Calculations on C1 N2 Ti3 in C2/m with DFT (r2SCAN) yield an a-axis length of 9.540 Å, a unit-cell parameter b of 4.266 Å, a unit-cell edge length c of 6.044 Å, a mass per unit volume of 5.224 g/cm3, a mean nearest-neighbour (NN) spacing of 2.117 Å and an angle between the a and c axes of the conventional cell of 108.4 °. Calculations on Mo2 Te8 V1 W1 in Pm with PBE+D3(BJ) yield an a-axis length of 6.319 Å, a unit-cell parameter b of 3.470 Å, a unit-cell edge length c of 13.09 Å, a mass per unit volume of 8.396 g/cm3, a mean nearest-neighbour (NN) spacing of 2.714 Å and an angle between the a and c axes of the conventional cell of 94.00 °. With DFT (PBEsol), we obtain for Al1 Ga2 P3 in P3m1 (+1.2% [1$\bar{1}$00] uniaxial strain) an a-axis length of 3.889 Å, a unit-cell edge length c of 9.426 Å, a mass per unit volume of 3.517 g/cm3, a mean nearest-neighbour (NN) spacing of 2.362 Å, a minimum first-shell distance around Ga of 2.356 Å and a longest Ga–X distance (X = first-shell neighbor) of 2.374 Å. Calculations on hcp titanium (-2.4% isotropic strain within the (0001) plane) with DFT (PBE) yield an a-axis length of 2.868 Å, a unit-cell edge length c of 4.740 Å, a mass per unit volume of 4.707 g/cm3, a mean nearest-neighbour (NN) spacing of 2.868 Å, a minimum first-shell distance around Ti of 2.868 Å and a longest Ti–X distance (X = first-shell neighbor) of 2.891 Å. Experiment gives unstrained Ti (P63/mmc) a = 2.95, c = 4.683 Å (293 K). Experiment gives unstrained Ti (α (hcp), P63/mmc) a density of 4.54 g/cm³ (293 K). Calculations on Sn4SSe3 in Pm with rVV10 (remark: doubtful: the k-mesh, or the interpolation on it, may be too coarse) yield an a-axis length of 4.270 Å, a unit-cell parameter b of 4.251 Å, a unit-cell edge length c of 12.26 Å, a mass per unit volume of 5.552 g/cm3 and a mean nearest-neighbour (NN) spacing of 2.942 Å. With DFT (PBEsol), we obtain for Mg14 Na1 V1 in P$\bar{6}$m2 (+1.6% isotropic strain within the (0001) plane) an a-axis length of 6.439 Å, a unit-cell edge length c of 10.16 Å, a mass per unit volume of 1.885 g/cm3, a mean nearest-neighbour (NN) spacing of 3.084 Å, a minimum first-shell distance around Mg of 3.033 Å and a longest Mg–X distance (X = first-shell neighbor) of 3.269 Å. With DFT (r2SCAN), we obtain for ordered Zr$_{0.5}$Hf$_{0.5}$O$_2$ in P2$_1$/m (at 6 GPa) an a-axis length of 6.238 Å, a unit-cell parameter b of 3.557 Å, a unit-cell edge length c of 6.238 Å, a mass per unit volume of 8.550 g/cm3 and a mean nearest-neighbour (NN) spacing of 2.059 Å. With DFT (r2SCAN), we obtain for ordered Hf$_{0.5}$Ti$_{0.5}$Si in P2$_1$/m (+1.2% isotropic strain within the (001) plane) an a-axis length of 5.181 Å, a unit-cell parameter b of 3.742 Å, a unit-cell edge length c of 6.655 Å, a mass per unit volume of 7.274 g/cm3, a mean nearest-neighbour (NN) spacing of 2.545 Å and a minimum first-shell distance around Hf of 2.673 Å. Calculations on CdI2-type magnesium iodide (+1.6% isotropic strain within the (0001) plane) with r²SCAN+D3(BJ) yield an a-axis length of 4.220 Å, a unit-cell edge length c of 6.840 Å, a mass per unit volume of 4.378 g/cm3, a mean nearest-neighbour (NN) spacing of 2.939 Å, a minimum first-shell distance around Mg of 2.939 Å and a longest Mg–X distance (X = first-shell neighbor) of 2.939 Å. Experiment gives unstrained MgI2 (CdI2 type, P-3m1) a = 4.14, c = 6.9 Å. Experiment gives unstrained MgI2 (P-3m1) a density of 4.43 g/cm³ (observed density). Calculations on W3MoS2Te6 in Pm (+1% biaxial strain in the (001) plane) with PBE+D3(BJ) yield an a-axis length of 6.310 Å, a unit-cell parameter b of 3.398 Å, a unit-cell edge length c of 12.98 Å, a mass per unit volume of 8.818 g/cm3, a mean nearest-neighbour (NN) spacing of 2.590 Å and a minimum first-shell distance around Mo of 2.414 Å. Calculations on Fe6 Mn1 Pt1 in Cmmm with DFT (PBE) yield an a-axis length of 5.825 Å, a unit-cell parameter b of 11.60 Å, a unit-cell edge length c of 2.894 Å, a mass per unit volume of 9.942 g/cm3, a mean nearest-neighbour (NN) spacing of 2.477 Å and a minimum first-shell distance around Mn of 2.504 Å. Calculations on Ca6 Mn5 O15 in R32 with PBE+U yield an a-axis length of 9.372 Å and a unit-cell edge length c of 12.77 Å. Calculations on SnSi5C6 in Cm (-1.2% biaxial strain in the (001) plane) with DFT (PBEsol) yield an a-axis length of 16.25 Å, a unit-cell parameter b of 3.120 Å, a unit-cell edge length c of 5.505 Å, a mass per unit volume of 4.164 g/cm3, a mean nearest-neighbour (NN) spacing of 1.886 Å and a minimum first-shell distance around Si of 1.818 Å. Calculations on Bi6 Gd5 In2 in P2/m with PBE+U yield an a-axis length of 8.058 Å, a unit-cell parameter b of 4.437 Å, a unit-cell edge length c of 22.37 Å and an angle between the a and c axes of the conventional cell of 90.10 °. Calculations on berlinite (aluminium phosphate) in P3$_1$21 (at 5 GPa) with DFT (PBEsol) yield an a-axis length of 4.734 Å, a unit-cell edge length c of 10.75 Å, a mass per unit volume of 2.912 g/cm3, a mean nearest-neighbour (NN) spacing of 1.576 Å, a minimum first-shell distance around Al of 1.744 Å and a longest Al–X distance (X = first-shell neighbor) of 1.758 Å. Measurements on AlPO4 (berlinite, P3121) at ambient pressure find a = 4.943, c = 10.948 Å (293 K). Measurements on AlPO4 (trigonal, P3121) at ambient pressure find a density of 2.56 g/cm³ (single crystal, 298 K). With DFT (PBEsol), we obtain for ordered Ta$_{0.5}$Nb$_{0.5}$Si in R$\bar{3}$m (at 5 GPa) an a-axis length of 3.574 Å, a unit-cell edge length c of 17.49 Å, a mass per unit volume of 8.498 g/cm3, a mean nearest-neighbour (NN) spacing of 2.526 Å, a minimum first-shell distance around Si of 2.526 Å and a longest Si–X distance (X = first-shell neighbor) of 2.526 Å.